Zn2GeSiSb2As2 (C2) | DFT-r2SCAN (remark: doubtful: the gap is so narrow that the bands may be inverted) | hole eff. mass (directional harmonic avg.): 0.105 m_e
LiCrSe$_2$ (R3m) | mTASK | hole eff. mass (directional harmonic avg.): 0.807 m_e | maximum local spin moment: 3.535 Bohr magnetons
Sr$_2$Mg$_4$Bi$_3$Sb (Amm2) | DFT-r2SCAN (remark: doubtful) | hole eff. mass (directional harmonic avg.): 0.295 m_e
In2ZrF6 (P-3m1) | rVV10 | hole eff. mass (directional harmonic avg.): 2.143 m_e | Voigt–Reuss–Hill shear modulus: 8.38 GPa | Young's modulus (Voigt–Reuss–Hill average): 22.20 GPa | elastic stiffness c11: 31.50 GPa | elastic stiffness c12: 24.04 GPa
Al4NP3 (P-4m2) | DFT-r2SCAN | hole eff. mass (directional harmonic avg.): 0.399 m_e
K$_2$SnTeO$_6$ (R3) | DFT-r2SCAN (remark: doubtful) | hole eff. mass (directional harmonic avg.): 6.171 m_e
NaTaOCl4 (C2) | DFT-PBEsol (remark: doubtful) | hole eff. mass (directional harmonic avg.): 1.994 m_e
ordered Be$_2$Zn$_{0.5}$Cd$_{0.5}$Se$_3$ (P1) | DFT (LDA) | hole eff. mass (directional harmonic avg.): 0.337 m_e
RbH$_2$I (Pmmn) | DFT-PBEsol | hole eff. mass (directional harmonic avg.): 1.302 m_e
RbAgSe (P4/nmm) | SG4 (remark: doubtful) | hole eff. mass (directional harmonic avg.): 0.688 m_e
SrYAgSe$_3$ (Cmcm) | DFT-PBEsol | hole eff. mass (directional harmonic avg.): 0.363 m_e | Voigt–Reuss–Hill shear modulus: 15.90 GPa | Young's modulus (Voigt–Reuss–Hill average): 43.17 GPa | Poisson's ratio (Voigt–Reuss–Hill average): 0.357 | polycrystalline longitudinal elastic wave velocity v$_l$: 3.496 km/s
CuInSiSe$_4$ (I$\bar{4}$) | mBJ (remark: doubtful) | hole eff. mass (directional harmonic avg.): 0.650 m_e
Cs3NaW2O8 (P-3m1) | DFT-PBEsol | hole eff. mass (directional harmonic avg.): 3.728 m_e | Voigt–Reuss–Hill shear modulus: 11.71 GPa | Young's modulus (Voigt–Reuss–Hill average): 30.49 GPa | elastic stiffness c11: 42.61 GPa | elastic stiffness c12: 21.03 GPa | elastic stiffness c13: 8.60 GPa
Ba$_2$BN$_2$Cl (R$\bar{3}$m) | DFT-PBEsol (remark: doubtful) | hole eff. mass (directional harmonic avg.): 2.209 m_e
Sc$_2$TiSnO$_7$ (Cm) | HLE16 (remark: doubtful) | hole eff. mass (directional harmonic avg.): 2.678 m_e
Na$_2$CuSbS$_4$ (I$\bar{4}$2m) | r²SCAN+SOC (remark: doubtful) | hole eff. mass (directional harmonic avg.): 0.992 m_e